{"formula": "distorted-rutile NbO2", "sg": "I41/a", "case": "silver interstitial", "xc": "r²SCAN", "remark": "this charge state isn't settled", "distance from the Ag atom to its nearest neighbour, O (charge +3) [Å]": 2.15}